Computed values

Dy3Co2In2 [Cmmm] was studied in r2SCAN meta-GGA (remark: 4f moments left out), where its net spin moment equals 0.00 μ_B/atom.
Within r²SCAN+rVV10, CsLuZnSe3 [Cmcm] is found to have a net spin moment of 0.00 μ_B/atom.
Within r²SCAN+D4, 3R-Ta2CS2 is found to have a net spin moment of 0.00 μ_B/atom.
Within r2SCAN meta-GGA, Sm2Ir2Ga [Immm] (remark: 4f moments left out) is found to have a net spin moment of 0.00 μ_B/atom.
BiO(NO3) [Aem2] was studied in r²SCAN+D4, where its net spin moment equals 0.00 μ_B/atom.
Within r2SCAN meta-GGA, CsTl3Se2 [C2/m] is found to have a net spin moment of 0.00 μ_B/atom.
Li12Fe3Sn(HPO4)4(PO4)4 [P-1] was studied in r²SCAN+U (remark: the magnetic order is undecided), where its net spin moment equals 0.07 μ_B/atom.
Within r²SCAN+rVV10, TiPt2Cu [P4/mmm] (remark: the magnetic order is undecided) is found to have a net spin moment of 0.00 μ_B/atom.
Mo3FeB3 [Cmcm] was studied in r2SCAN meta-GGA, where its net spin moment equals 0.24 μ_B/atom.
Within r2SCAN meta-GGA, Cs3AuSi4 [Pmmn] is found to have a net spin moment of 0.00 μ_B/atom.
CrVO4-III was studied in r2SCAN meta-GGA, where its net spin moment equals 0.00 μ_B/atom.
Within r²SCAN+rVV10, Cd3TeO6 [P21/c] is found to have a net spin moment of 0.00 μ_B/atom.
ZrNi3Ge2 [C2/m] was studied in r2SCAN meta-GGA (remark: the magnetic order is undecided), where its net spin moment equals 0.00 μ_B/atom.
LiRhAl2 [Fm-3m] was studied in r²SCAN+rVV10, where its net spin moment equals 0.00 μ_B/atom.
HgAs2 [I4122] was studied in r²SCAN+D4, where its net spin moment equals 0.00 μ_B/atom.
Within HSE06 hybrid DFT, LuGaN2 [Pna21] is found to have a net spin moment of 0.00 μ_B/atom.
Within r2SCAN meta-GGA, Sm3GaS6 [Cmc21] (remark: 4f moments left out) is found to have a net spin moment of 0.00 μ_B/atom.
PdCu4 [P42/m] was studied in r2SCAN meta-GGA, where its net spin moment equals 0.00 μ_B/atom.
RaTi2O5 [Pnma] was studied in HSEsol, where its net spin moment equals 0.00 μ_B/atom.
Within r2SCAN meta-GGA, Cu2ZnSnSe2S2 [Pmn21] is found to have a net spin moment of 0.00 μ_B/atom.
Within r²SCAN+rVV10, famatinite Cu3SbS4 is found to have a net spin moment of 0.00 μ_B/atom.
Cs2CdFe(CN)6 [Fm-3m] was studied in r2SCAN meta-GGA, where its net spin moment equals 0.00 μ_B/atom.
Fe5Co [Cmmm] was studied in r2SCAN meta-GGA, where its net spin moment equals 2.50 μ_B/atom.
spinel CdIn2O4 [Fd-3m] was studied in HSE06 hybrid DFT, where its net spin moment equals 0.00 μ_B/atom.
Within r2SCAN meta-GGA, La5Ir2O12 [C2/m] is found to have a net spin moment of 0.00 μ_B/atom.
Within r²SCAN+rVV10, Mg2HgTe3 [P3m1] is found to have a net spin moment of 0.00 μ_B/atom.
Cr47C48P [P-62m] was studied in DFT (PBEsol), where its net spin moment equals 0.00 μ_B/atom.
Within r²SCAN+rVV10, SrBi2 [Cmcm] is found to have a net spin moment of 0.00 μ_B/atom.
Sb2O2Te [I4/mmm] was studied in r²SCAN+rVV10, where its net spin moment equals 0.00 μ_B/atom.
1T-PtS2 was studied in r²SCANh, where its net spin moment equals 0.00 μ_B/atom.
Within r²SCAN+rVV10, Er4SiSe3 [I4/mmm] (remark: 4f moments left out) is found to have a net spin moment of 0.00 μ_B/atom.
Ag2CuSbSe4 [I-42m] was studied in r²SCAN+rVV10, where its net spin moment equals 0.00 μ_B/atom.